DFT results

[r2SCAN meta-GGA] gold (Au) [Im-3m, no. 229], (100) slab, a half layer of Au termination above Au: surface energy = 1.12 J/m² [measured: Au (Fm-3m): mean surface energy = 1.41 J/m² (at melting point, in vacuum, zero creep)]
[r2SCAN meta-GGA] marcasite-type OsAs2(101), As termination above Os: surface energy = 1.50 J/m²
[r²SCAN+U] Co(BF4)F [C2/c], (001) surface, ending in half a plane of Co over F: surface energy = 0.42 J/m²
[r2SCAN meta-GGA] Sr6Ge5N2(010) [Pmmn, no. 59], Ge termination above Sr, Sr, Ge and N: surface energy = 0.85 J/m²
[r2SCAN meta-GGA] Fe3Co(011) [Immm, no. 71], a half layer of Fe termination above Fe and Co: surface energy = 2.80 J/m²
[r2SCAN meta-GGA] K2VO2F3(001) [Pnma, no. 62], K termination above F: surface energy = 0.22 J/m²
[r2SCAN meta-GGA] Ti5S8(11-1) [C2/m, no. 12], 2 S termination above 2 Ti: surface energy = 0.40 J/m²
[r2SCAN meta-GGA] ZrTi2O6(010) [Cm, no. 8], ZrTi2O6 termination above ZrTi2O6: surface energy = 0.97 J/m²
[r2SCAN meta-GGA] ScNb4C4(101) [I4/m, no. 87], Nb termination above C and Nb: surface energy = 2.84 J/m²
[r2SCAN meta-GGA] LaPd2Si2(101) [I4/mmm, no. 139], a half layer of La termination above Pd: surface energy = 1.44 J/m²
[r2SCAN meta-GGA] BiFeO4(110) [I4_1md, no. 109], 2 O termination above BiFe: surface energy = 0.67 J/m²
[r2SCAN meta-GGA] Sr2Ru2Ge2N [C2/m], (20-1) surface, ending in half a plane of N over Sr: surface energy = 1.22 J/m²
[r2SCAN meta-GGA] Ba2H3I(10-10) [P-3m1, no. 164], a half layer of HI termination above BaH: surface energy = 0.45 J/m²
[r²SCAN+rVV10] C2H3ClCuN [Pnma], (001) surface, ending in 2 H over C: surface energy = 0.16 J/m²
[r2SCAN meta-GGA] Gd2RuB6 [Pbam], (041) surface, ending in B over 2 B: surface energy = 2.19 J/m²
[r2SCAN meta-GGA] Sm3Ir2Si2(100) [Cmcm, no. 63], Sm3Ir2Si2 termination above Sm3Ir2Si2: surface energy = 1.70 J/m²
[r2SCAN meta-GGA] lanthanum zinc pentaborate (LaZnB5O10) [P2_1/c, no. 14], (10-1) slab, O termination above B (out of BO2), 2 O (out of BO2) and O: surface energy = 0.84 J/m²
[r2SCAN meta-GGA] Ca3Cu2Zn2As4(10-11) [P-3m1, no. 164], Ca (out of CaAs) termination above Cu, As (out of CaAs) and As: surface energy = 1.02 J/m²
[r2SCAN meta-GGA] AlPO4·2H2O [P21/c], (010) surface, ending in H over O and OH: surface energy = 0.40 J/m²
[r2SCAN meta-GGA] BaLu2O4 [Pnma], (101) surface, ending in Lu over BaO: surface energy = 2.17 J/m²
[r2SCAN meta-GGA] SrRhGeN(100) [P4/nmm, no. 129], SrRhGeN termination above SrRhGeN: surface energy = 1.30 J/m²
[r2SCAN meta-GGA] Sc6Zr2O(100) [C2/m, no. 12], Zr termination above Sc: surface energy = 1.41 J/m²
[r2SCAN meta-GGA] SrPdIn(001) [Pnma, no. 62], In termination above Pd: surface energy = 0.94 J/m²
[r2SCAN meta-GGA] C-type dysprosium sesquioxide(111), 3 O termination above 3 O and 3 O: surface energy = 1.11 J/m²